alpha-As2Te3 (space group C2/m), W substitutional on As, at the 4i position with 6 Te nearest neighbours at 2.87 Å on average / r2SCAN+rVV10 (remark: this charge state isn't settled) / r_min(W–As), charge state q = -1 2.61 Å / off-center distance of the W dopant, charge state -1 0.58 Å
gaseous Ru(acac), name: (acetylacetonato)ruthenium / r2SCAN-D4//ωB97X-D3(BJ) (remark: not checked against measurements; not a one-electron transition, so may not be a spectrum's first strong band) / first VDE of the corresponding monoanion 1.17 eV
low-density non-crystalline InGaZnO4 (mass density 5.24 g/cm³), In atom (neighbours O at 2.02, 2.06, 2.15, 2.15 and 2.34 Å; nearest metal Ga at 3.11 Å; 4.47 Å from the defect) at an O vacancy (charge +1; the missing O was bonded to 1 Ga and 3 Zn; nearest metals Ga at 1.8 Å, Zn at 2.5 Å, Zn at 2.5 Å, Zn at 2.7 Å and Zn at 3.7 Å) / LAK on r2SCAN geometries (remark: a learned potential made the glass; this form is never the stable one in HSE06) / site-projected s spin magnetisation (PAW sphere) 0.002 electrons / n_p↑ − n_p↓ within the atomic PAW sphere 0.002 electrons / spin-up minus spin-down d occupation in the atom's PAW sphere 0.001 electrons
RuCp2 adsorbed on Ge(100)-(2×1), with one H on each dimer atom, coverage 0.78 per nm², intact / r2SCAN+rVV10 (remark: not checked against measurements) / adsorption energy, defined as E(adsorbate/surface) − E(surface) − E(free adsorbate) -0.56 eV
slab model of the tetragonal HfO2 (101) surface (P42/nmc, free-standing, 6 cation layers), indexed with a = 3.6 Å, b = 3.6 Å, c = 5.2 Å, no adsorbates / r2SCAN+rVV10 (remark: not checked against measurements) / average Bader charge per cation in cation layer 1 from each surface, both sides averaged 2.67 e / average Bader charge per cation in cation layer 2 from each surface, both sides averaged 2.68 e / average Bader charge per cation in cation layer 3 from each surface, both sides averaged 2.68 e
loss of one H atom from adsorbed CH3C(C)C(C)CH2 to the Ru(10-15) surface, leaving CH2C(C)C(C)CH2* and H* / rev-vdW-DF2 (remark: this method missed its lab check) / intrinsic activation energy of the surface step, from the adsorbed reactant 0.79 eV
gaseous GaH(PH3), name: hydrido(phosphine)gallium / r2SCAN-D4//ωB97X-D3(BJ) (remark: not checked against measurements) / vertical IP 7.65 eV / adiabatic ionization potential 7.19 eV / EA_v 0.25 eV / electron affinity E(optimized neutral) − E(optimized anion) 0.42 eV / first VDE of the corresponding monoanion 0.48 eV
SiCl2 adsorbed on Ni(111) / detailed balance with unit sticking on rev-vdW-DF2 (remark: this method missed its lab check on binding energies) / log10 k_des (s⁻¹) at 200 °C -12.9 / log10 k_des (s⁻¹) at 300 °C -7.8 / log10 k_des (s⁻¹) at 400 °C -4.3
4H-SiC (space group P63mc), interstitial C, net spin 2 μB at charge 0 and 1 μB at charge -1, in a metastable form at charge -1 / HSE06 (remark: the spin is unsure; such barriers missed their lab check, and real ones can be far lower) / ΔE_b for electron capture, q = 0 (classical, from potential energy curves along the configuration coordinate) 0.00 eV / Marcus barrier for electron capture in charge state 0 0.00 eV
gaseous Si(OSiH3)3 / ωB97X-D3(BJ) / net dipole moment 0.33 D
clean Si0.75Ge0.25(001)-2×1, strained to the lattice of Si (−1.0%), reaction PH3(g) → PH2* + H* (dissociative adsorption) at the two atoms of one dimer (bare Ge and bare Ge), 2.36 nm² cell / rev-vdW-DF2//r2SCAN+rVV10 (remark: r2SCAN+rVV10 missed its lab check on barriers; one random arrangement of the alloy) / relative energy of the transition state (zero = separated reactants) 0.03 eV / reverse barrier 1.31 eV
*Rh(C2H4) → *Rh + *C2H4 on Rh(211) / rev-vdW-DF2 (remark: the saddle is mainly another motion than the bond's breaking) / rhodium-carbon distance in the activated complex (bond being broken) 3.67 Å / abs(ν_imag) at the TS, rigid slab 117 cm-1 / net Bader charge of the adsorbate at the transition state -0.13 e / zero-point energy correction to the forward activation energy -0.06 eV
gaseous BI2, name: boron diiodide / ωB97M-V//ωB97X-D3(BJ) / adiabatic ionization potential 6.74 eV
polar orthorhombic (Pca21) ZrO2 with Ca on 3.12% of the cation sites and compensating vacancies on 1.56% of the O sites, (001) film at 0% biaxial strain, one quasi-random Zr31CaO63 cell, uniform polarization reversal with oxygen crossing the cation planes, through Pbcm / LDA (remark: the same calculation in r2SCAN+rVV10 missed its lab check; real films switch at far lower fields) / intrinsic coercive field for forward switching, from the steepest slope of the energy path 15.6 MV/cm / intrinsic coercive field for backward switching, from the steepest slope of the energy path 15.6 MV/cm
pristine Ir(111), intact adsorbed HBr, 0.98 nm⁻² coverage / r2SCAN on r2SCAN+rVV10 geometries (remark: at best metastable, as a reacted form is lower) / work function Φ of the adsorbate/substrate system 4.91 eV
baddeleyite (ZrO2), interstitial Au atom / r2SCAN (remark: this charge state isn't settled) / r_min(Au–O), charge state q = -2 2.27 Å / r_min(Au–O), charge state q = -3 2.33 Å
free-standing (111) slab of polar orthorhombic (Pca21) Hf0.5Zr0.5O2 with 6 cation layers, polar c axis, layer-by-layer Hf/Zr ordering, no adsorbates / r2SCAN+rVV10 (remark: not checked against measurements) / average metal–oxygen bond distance for O bonded to 2 cations at the negatively poled surface 1.99 Å / average net Bader charge of O with 2 cation neighbors at the P− surface -1.25 e / average metal–oxygen bond distance for O bonded to 3 cations at the negatively poled surface 2.14 Å / average net Bader charge of O with 3 cation neighbors at the P− surface -1.34 e / average metal–oxygen bond distance for O bonded to 4 cations at the negatively poled surface 2.20 Å / average net Bader charge of O with 4 cation neighbors at the P− surface -1.33 e
loss of H⁺ from [Ru(C2H6O7P2)(H2O)4]⁺ to give [Ru(C2H5O7P2)(H2O)4] in water, ligand, in any protonation state: 1-hydroxyethane-1,1-diphosphonate / ωB97M-V/C-PCM//B3LYP-D4 with no outer waters and a literature proton hydration energy (remark: the same calculation in ωB97M-V/SMD missed its lab check) / −log₁₀ K_a (T = 25 °C) -1.1
WSe2 multilayer made of 4 monolayers ordered AbA, BaB, AcA, CaC from bottom to top, stacking written from the bottom layer up, anion sites capitalized / r2SCAN+rVV10 / interlayer spacing between layers 1 and 2 from the bottom (nearest atomic planes) 3.259 Å / interlayer spacing between layers 2 and 3 from the bottom (nearest atomic planes) 3.268 Å / interlayer spacing between layers 3 and 4 from the bottom (nearest atomic planes) 3.259 Å
splitting of Mo(PF)F2* into co-products MoF2* and PF* on the (110) face of molybdenum / r2SCAN+rVV10//rev-vdW-DF2 (remark: this method puts whole depositions too far uphill) / reaction energy at infinite separation of the adsorbed species -0.45 eV
Si(110), with one H on each top Si atom, after adsorbing 0.8 HCl per nm², 1.25 nm² cell / HSE06//r2SCAN+rVV10 (remark: a rebuilt layer, which a real surface needn't reach; r2SCAN+rVV10 missed its lab check on level shifts) / E_VBM − E_vac for the upper half of the slab -5.29 eV / lowest unoccupied state in the upper half of the slab, referenced to the vacuum level -3.61 eV
gas-phase reaction WCl4 → WCl3 + Cl / r2SCAN+rVV10//PBE0-D3(BJ) / Δ_rH(298 K) 387.9 kJ/mol
Ti2N (titanium nitride) (space group P4_2/mnm), dissolved Mn, chemical-potential range limited by precipitation of the pure elements or by vacancies forming spontaneously, without other compounds as competing phases / optB86b-vdW on r2SCAN geometries (remark: the same calculation in r2SCAN missed its lab check) / equilibrium E_a for Ti-vacancy-assisted diffusion from the ground-state site, Ti-rich 5.83 eV / equilibrium E_a for Ti-vacancy-assisted diffusion from the ground-state site, N-rich 3.66 eV
a-Si3N4 with an areal density of 4.3 per nm² for NH2 and 4.3 per nm² for NH, full inhibitor layer of ethanol (bound by EtOH → C2H5O* + H*, opening a bond of the surface), lateral cell area 1.16 nm², 1.7 molecules per square nanometre / HSE06-D3(BJ)//r2SCAN+rVV10 (remark: r2SCAN+rVV10 missed its lab check on layers' densities and losses; one more molecule would fit; one patch of a glass that a learned potential made; sensitive to the site; the slab has a lower form; this layer may not form) / total reaction energy of the layer divided by its number of molecules -1.62 eV / reaction energy for re-adsorption of the most weakly bound molecule -1.51 eV